First-principles data

Calculations on the reaction CH3S* + H2 → MeSH + H* at a full inhibitor layer of methanethiol (bound by MeSH + OH* → CH3S* + H2O; 4.5 per nm²) on amorphous Al2O3 with 7.2 OH per nm² (1.11 nm² cell) with optB88-vdW//r2SCAN+rVV10 (remark: r2SCAN+rVV10 missed its lab check on layers' densities and losses; one patch of a glass that a learned potential made; the slab has a lower form) yield an activation barrier (from the adsorbed state) of 1.63 eV, a transition-state energy (relative to the separated reactants) of 1.50 eV, a reaction energy (from the separated reactants to the adsorbed products) of 0.54 eV, a reaction energy (from the separated reactants to the separated products) of 1.26 eV and a desorption energy of the gaseous product of 0.72 eV.

With r2SCAN+rVV10, we obtain for layered hexagonal phase of GaN with a lanthanum cation fraction of 8.33%, constrained to stay flat (lattice-matched in plane to wurtzite (0001), biaxially strained by 0%, one SQS supercell (Ga44La4N48)) (remark: not checked against measurements) an energy relative to the wurtzite film of 507.7 meV per formula unit.

With DFT-r2SCAN, we obtain for antipolar orthorhombic (Pbca) HfO2 with Fe on 12.5% of the cation sites and compensating vacancies on 3.12% of the O sites (stress-free, one quasi-random Hf28Fe4O62 cell) (remark: not checked against measurements; an electronic state is unsure) a shortest edge of the pseudocubic cell of 4.997 Å, a middle edge of the pseudocubic cell of 5.034 Å and a longest edge of the pseudocubic cell of 5.221 Å.

With ωB97X-D3(BJ), we obtain for gaseous SnH2(OMe2)⁻ (doublet, in loosely held pieces, anion of: (dimethyl ether)dihydridotin) a Hirshfeld charge on the Sn atom of -0.52 e and a Hirshfeld spin population on the Sn atom of 0.93.

With r2SCAN-D4//ωB97X-D3(BJ), we obtain for gaseous Mo(N2) (name: (dinitrogen)molybdenum) an electronic energy of the quintet relative to the septet of 0.35 eV.

With DFT-r2SCAN, we obtain for the asymmetric 43.2° grain boundary (5 -8 4)/(-10 -2 1) (Σ35) in bcc W (remark: not checked against measurements) a grain boundary energy of 2.64 J/m².

With ωB97M-V//ωB97X-D3(BJ), we obtain for the gas-phase ion-pair formation e⁻ + TeHPh → TeH⁻ + Ph⁺ + e⁻ (remark: not checked against measurements) a thermochemical threshold energy at 0 K of 8.75 eV.

Calculations on one Ti atom on free-standing monolayer h-BN with a six-atom hole (one ring) whose 6 rim atoms each carry one H (at its adsorption site) with r2SCAN+rVV10 yield a Bader charge of Ti of 0.42 e, a Hirshfeld moment of Ti of 3.21 μB, a net spin moment of 4 μB, a shortest Ti-B distance of 2.40 Å and a shortest Ti-N distance of 2.46 Å.

Calculations on a 5-layer stack of WS2 in AbA BcB CbC BcB AbA stacking (stacking sequence read from the bottom up, capital letters denote anions) with HSE06 on r2SCAN+rVV10 geometries (remark: not checked against measurements) yield a calculated band gap of 1.69 eV.

With DFT-r2SCAN, we obtain for the intrinsic I_1 fault on the (0001) plane in hexagonal indium mononitride (P6_3mc) (remark: not checked against measurements) a fault energy of 42.0 mJ/m² and a fault energy before relaxation of 42.8 mJ/m².

With LAK on r2SCAN geometries, we obtain for an O atom (bonded to 1 In, 1 Ga and 1 Zn; 2.68 Å from the defect) at an O vacancy holding two H (charge 0; as two H on metals; the missing O was bonded to 3 In and 1 Zn; nearest metals Zn at 1.9 Å, In at 2.2 Å, In at 2.2 Å, In at 2.3 Å and Ga at 3.1 Å) in amorphous InGaZnO4 generated with a cooling rate of 3 K/ps (remark: such values missed their lab check; a learned potential made the glass) a quadrupole coupling C_Q of ¹⁷O of 4.66 MHz.

Calculations on an O vacancy near the interface of amorphous HfO2 on amorphous InGaZnO4 (0.0 Å into the amorphous HfO2 from interface 1, total charge +2, reaction: H in the O vacancy + H on a nearby anion → the vacancy + H2) with HISS + transition-state theory with a kT/h prefactor (remark: one path at one site in one model; may include a change elsewhere in the stack; the products have a lower arrangement; not checked against measurements) yield a log10 of the zero-point-corrected reverse rate per second (at 125 °C) of 4.2 and a log10 of the zero-point-corrected reverse rate per second (at 400 °C) of 8.0.

With CCSD(T)//ωB97X-D3(BJ), we obtain for cleavage of the HOCO–CH3 bond in gas-phase AcOH (parent molecule: acetic acid) (remark: not checked against measurements) a bond dissociation energy at 0 K of 4.04 eV.

Calculations on gaseous IrCp(CO)2 (name: dicarbonyl(cyclopentadienyl)iridium) with B2GP-PLYP-D3(BJ)//ωB97X-D3(BJ) (remark: not checked against measurements) yield a vertical ionization energy of 7.72 eV, an adiabatic ionization energy of 7.56 eV, an adiabatic electron affinity of 0.34 eV and an anion vertical detachment energy of 1.34 eV.

Calculations on polar orthorhombic (space group No. 29) HfO2 co-substituted with Y (6.25% of cation sites) and Ce (3.12% of cation sites) plus compensating O-site vacancies (1.56% of O sites) (cell and ions relaxed to zero stress, single Hf29Y2CeO63 SQS cell) with r2SCAN+rVV10 yield a volume per cation site of 33.68 Å³ and a mean polar displacement of the anions from their fluorite sites of 0.265 Å.

With DFT-HSE06, we obtain for the F-for-O substitution in amorphous In-Zn oxide with 1 In to every 2 Zn (remark: a learned potential made the glass; not checked against measurements; the sites that gave a value needn't be typical) a standard deviation over sites of the reaction energy of filling the O vacancy (from ½F2, charge 0 when empty and +1 when filled, Fermi level at the conduction band minimum) of 0.43 eV.